| Compound | Space group | Functional | Result |
|---|---|---|---|
| Li2VMo3N6 | P63/mcm | r²SCAN+Gutzwiller | mass enhancement in the Gutzwiller approximation 1.12; √⟨m_z²⟩ on the most magnetic site (DFT+Gutzwiller) 1.64 μ_B |
| TiCd2 | P6/mmm | r²SCAN+Gutzwiller | mass enhancement in the Gutzwiller approximation 1.12; electronic specific heat coefficient per formula unit (Gutzwiller approximation) 8.1 mJ/(mol K²); √⟨m_z²⟩ on the most magnetic site (DFT+Gutzwiller) 1.67 μ_B |
| HfTiMnNiSi₂ | P2₁/m | r²SCAN+Gutzwiller | mass enhancement in the Gutzwiller approximation 1.13; electronic specific heat coefficient per formula unit (Gutzwiller approximation) 13.2 mJ/(mol K²); √⟨m_z²⟩ on the most magnetic site (DFT+Gutzwiller) 1.88 μ_B |